First-principles data

Q: What does r2SCAN with the coupling to phonons give for Tc1 Ti3 Zr5 (No. 146) (spin-orbit: if heavy)?
A: The γ (r2SCAN, with SOC correction if any) is 47.89 mJ/(mol K²).